Calculated properties

With PBEsol, we obtain for PbZrBa$_{2}$O$_{6}$ (space group #225) ((111) in-plane biaxial strain of +1%) (remark: without LO-TO splitting) a top zone-centre optical mode of 733 cm⁻¹.

Calculations on Sn$_{2}$ZrBa$_{3}$O$_{9}$ (space group #123) ((001)-plane biaxial strain: +2.4%, cell clamped out of plane) with PBE (remark: without LO-TO splitting) yield a top zone-centre optical mode of 672 cm⁻¹.

Experiment gives Cd (hcp, P63/mmc) at ambient pressure a = 2.98, c = 5.63 Å (298 K) and a density of 8650 kg/m³ (293 K). With PBEsol, we obtain for hcp Cd (at p = 4 GPa) a unit cell dimension a of 2.923 Å, a c lattice constant of 5.358 Å, a mass density of 9.416 g/cm3, a mean NN distance of 2.923 Å, a min. Cd–1NN distance of 2.923 Å and a maximum distance from Cd to its first-shell neighbors of 3.166 Å.

Calculations on Al3P2As (space group Imm2) with PBE yield a mean atomic volume of 22 Å³/atom.

With PBE+D3(BJ), we obtain for Sc$_{3}$B$_{5}$N$_{8}$ (space group #156) a mass density of 3.150 g/cm3, a mean NN distance of 1.756 Å, a unit cell dimension a of 2.670 Å, a c lattice constant of 25.69 Å and an average Sc-site bond length (first coordination sphere) of 2.099 Å.

Calculations on Cd$_{3}$SeTe$_{2}$ (space group #156) (at p = 6 GPa) with bond-order (force field) yield a mean atomic volume of 28 Å³/atom.

Calculations on PbSiAs$_{2}$ (space group #160) with PBE0 yield a calculated E$_{g}$ of 1.0 eV.

Calculations on SnFe$_{3}$ (space group #221) with CHGNet 0.3.0 (machine-learned potential) yield a longitudinal wave speed c$_{L}$ in a polycrystal of 4.155 km s⁻¹, a v$_{t}$ (polycrystal) of 1.877 km s⁻¹ and a Debye temperature from elastic constants of 261.8 K.

Calculations on RhRu$_{3}$ (space group #166) with PET-OMat-S (machine-learned potential) yield a mean atomic volume of 14 Å³/atom.

Calculations on HgCdSTe (space group #160) (+1.5% [1-100]/[0001] shear strain) with PET-OMat-S (machine-learned potential) yield an energy relative to the unstrained structure of 0.179 meV/atom and a shearing stress (τ) of 0.133 GPa.

With PET-OMat-S (machine-learned potential), we obtain for AlFeLa$_{2}$O$_{6}$ (space group #123) (at p = 12 GPa) a mean atomic volume of 11 Å³/atom.

With MACE-MPA-0 (machine-learned potential), we obtain for NbSiAs (space group #129) (remark: without LO-TO splitting) a top zone-centre optical mode of 324 cm⁻¹.

Calculations on TiZrS$_{4}$ (space group #119) with MS2 (remark: doubtful) yield a density of states within about 0.2 eV of the Fermi energy of 0.055 states/eV per atom.

Calculations on Pb2SnSe2Te (space group I4mm) with PBE (remark: doubtful: it includes the strain energy of another functional's geometry) yield an E$_{f}$ of -0.4 eV per atom.

With PBE, we obtain for InAs (space group Pmmn) (remark: doubtful) an average electron speed at the Fermi level of 10.04 10⁵ m/s.

With PET-OMAD-S (machine-learned potential), we obtain for La2Sc2Si3 (space group P-6m2) a K$_{0}$ of 57 GPa.